First-principles data

Formula; Case; Method; Remark; Forward barrier height [eV]; ETS − EFS [eV]; Energy of reaction (final minus initial state) [eV]
SiO2 on Si0.75Ge0.25(110) strained to Si; Si dangling bond (backed by three Si, a centre of the Pb family) near the interface, 0.9 Å into the Si0.75Ge0.25 from interface 1, total charge 0, reaction: Si-H → bare Si + H in a nearby bond; DFT-r2SCAN; "one path at one site in one model; the same calculation in HSE06 missed its lab check"; 2.54; 0.78; 1.76